{"formula": "Sr1.5Ca0.5SiO4", "sg": "P21/c", "case": "random alloy", "xc": "DFT-r2SCAN", "formation energy [eV atom⁻¹]": -3.29}
{"formula": "YMn7O12", "sg": "Im-3", "xc": "DFT-r2SCAN", "formation energy [eV atom⁻¹]": -2.29}
{"formula": "Ga27As26N", "sg": "P1", "xc": "DFT-r2SCAN", "formation energy [eV atom⁻¹]": -0.43}
{"formula": "Ti2Mo2C3", "sg": "C2/m", "xc": "DFT-r2SCAN", "formation energy [eV atom⁻¹]": -0.62}
{"formula": "LuV0.75Cr0.25O3", "sg": "Pnma", "case": "random alloy", "xc": "r2SCAN+U", "formation energy [eV atom⁻¹]": -3.24}
{"formula": "Ca3Ge0.476Pb0.524O", "sg": "Pm-3m, #221", "case": "random mixed crystal", "xc": "DFT-r2SCAN", "formation energy [eV atom⁻¹]": -1.75}
{"formula": "In3GaO6", "sg": "R-3", "xc": "DFT-r2SCAN", "formation energy [eV atom⁻¹]": -1.89}
{"formula": "Ti0.875Ir0.125O2", "sg": "Pbca, #61", "case": "random mixed crystal", "xc": "DFT-r2SCAN", "formation energy [eV atom⁻¹]": -2.98}
{"formula": "EuNi2Si2", "sg": "I4/mmm, #139", "xc": "DFT-r2SCAN", "formation energy [eV atom⁻¹]": -0.69}
{"formula": "Ti0.5In1.5O3", "sg": "C2/c", "case": "random alloy", "xc": "r2SCAN+U", "formation energy [eV atom⁻¹]": -2.20}
{"formula": "Cu3GaAl2Se6", "sg": "C2, #5", "xc": "DFT-r2SCAN", "formation energy [eV atom⁻¹]": -0.69}
{"formula": "In2Si1.3Ge0.7O7", "sg": "C2/m, #12", "case": "random mixed crystal", "xc": "DFT-r2SCAN", "formation energy [eV atom⁻¹]": -2.27}
{"formula": "NaMgSb", "sg": "P4/nmm, #129", "xc": "r2SCAN+rVV10", "formation energy [eV atom⁻¹]": -0.64}
{"formula": "V0.75Ti0.25N", "sg": "Fm-3m, #225", "case": "random mixed crystal", "xc": "DFT-r2SCAN", "formation energy [eV atom⁻¹]": -1.42}
{"formula": "CdGeAs0.5P1.5", "sg": "I-42d", "case": "random alloy", "xc": "r2SCAN+rVV10", "formation energy [eV atom⁻¹]": -0.15}
{"formula": "HfTi4N4", "sg": "I4/m", "xc": "DFT-r2SCAN", "formation energy [eV atom⁻¹]": -1.76}